We ran HSE06-D3//r²SCAN+rVV10 on GeCl4 adsorbed on hydroxylated anatase TiO2(001) with 4.7 × 10¹⁴ terminal OH per cm² (0.78 intact molecules per nm²) (remark: not checked against measurements; the real surface's reconstruction is left out) and found that its energy of adsorption, negative when adsorption is favorable is -0.67 eV. When Sn(OtBu)4 adsorbed on hydroxylated α-Al2O3(0001), with 15.3 bridging OH per nm² (0.73 intact molecules per nm²) is calculated with HSE06-D3//r²SCAN+rVV10 (remark: not checked against measurements), the energy of adsorption, negative when adsorption is favorable is -1.09 eV. When Hf(OMe)4 adsorbed on Si(100)-(2×1), with one OH and one H on each dimer, and every OH on the same side of the row (0.85 intact molecules per nm²) is calculated with rev-vdW-DF2//r²SCAN+rVV10 (remark: not checked against measurements; counts from the monomer, though the vapour can be largely dimers), the energy of adsorption, negative when adsorption is favorable is -1.13 eV. When bis(N,N'-diisopropylacetamidinato)cobalt adsorbed on α-cristobalite SiO2(101) with 4.9 single silanols per nm² (0.61 intact molecules per nm²) is calculated with rev-vdW-DF2//r²SCAN+rVV10 (remark: the same calculation in r2SCAN+rVV10 missed its lab check), the energy of adsorption, negative when adsorption is favorable is -1.09 eV. We ran r²SCAN+rVV10 on NMe3 adsorbed on hydroxylated monoclinic HfO2(-111), with 2.3 terminal OH and 2.3 bridging OH per nm² (0.76 intact molecules per nm²) (remark: not checked against measurements) and found that its energy of adsorption, negative when adsorption is favorable is -1.42 eV. We ran optB88-vdW//rev-vdW-DF2 on atomic Cl adsorbed on Si/Ti-terminated C54-TiSi2(131) (axes a < b < c) (remark: the same calculation in rev-vdW-DF2 missed its lab check) and found that its E_ad (negative = bound) is -4.31 eV and its E_f (vs. HCl(g), H2(g)) is -2.11 eV. When Zr(NMe2)4 adsorbed on fluorinated β-Ga2O3(010), with 2.9 terminal F and 8.7 bridging F per nm² (0.73 intact molecules per nm²) is calculated with rev-vdW-DF2//r²SCAN+rVV10 (remark: not checked against measurements; the surface is metastable, as it has a lower form; a bond of the surface opens), the energy of adsorption, negative when adsorption is favorable is -3.47 eV. We ran ωB97M-V//r²SCAN+rVV10 on SiCl4 adsorbed on hydroxylated hexagonal La2O3(0001) with 10.0 OH per nm² (0.83 intact molecules per nm²) (remark: not checked against measurements; one of several forms of this termination; the surface is metastable, as it has a lower form; at best metastable, as a reacted form is lower in r2SCAN+rVV10; a bond of the surface opens) and found that its energy of adsorption, negative when adsorption is favorable is -2.56 eV. When PH3 adsorbed on Mo/Si-terminated tetragonal MoSi2(110) is calculated with RPBE//rev-vdW-DF2 (remark: the same calculation in rev-vdW-DF2 missed its lab check), the E_ad (negative = bound) is -1.01 eV. When MoH2Cp2 adsorbed on Si-terminated Mo3Si(110) is calculated with RPBE//rev-vdW-DF2 (remark: the same calculation in rev-vdW-DF2 missed its lab check), the E_ad (negative = bound) is 0.24 eV and the reaction energy of formation from solid molybdenum, gaseous CH4 and gaseous H2 is 13.36 eV. When Pt(MeCp)Me3 adsorbed on hydroxylated wurtzite ZnO(10-10), with 3.0 terminal OH, 3.0 bridging OH and 3.0 H2O per nm² (0.75 intact molecules per nm²) is calculated with r²SCAN+rVV10 (remark: not checked against measurements), the energy of adsorption, negative when adsorption is favorable is -0.73 eV. When the CH3C(CH3)O adsorbate on Mo(110) is calculated with optB88-vdW//rev-vdW-DF2 (remark: the same calculation in rev-vdW-DF2 missed its lab check), the E_ad (negative = bound) is -1.95 eV and the reaction energy to form it from the gases CH4, H2O and H2 is 0.86 eV. When CHF3 on clean Ru(0001) (0.99 intact molecules per nm²) is calculated with vdW-DF2 (remark: the same calculation in r2SCAN+rVV10 missed its lab check), the energy of adsorption, negative when adsorption is favorable is -0.18 eV. When PH3 adsorbed on β-Si3N4(0001) with 6.0 NH2 and 6.0 NH per nm² (coverage 0.67 per nm², intact) is calculated with r²SCAN+rVV10 (remark: not checked against measurements), the energy of adsorption, negative when adsorption is favorable is -0.25 eV. We ran r²SCAN+rVV10 on SiMe3(OEt) adsorbed on TiN(111), with a full layer of NH in the places of the next N (1.08 intact molecules per nm²) (remark: not checked against measurements; an idealized termination) and found that its energy of adsorption, negative when adsorption is favorable is -0.61 eV. When Mo/N-terminated β-Mo2N(001) with adsorbed CH2NH is calculated with RPBE//rev-vdW-DF2 (remark: the same calculation in rev-vdW-DF2 missed its lab check), the E_ad (negative = bound) is -1.49 eV and the reaction energy to form it from the gases CH4, NH3 and H2 is 0.97 eV.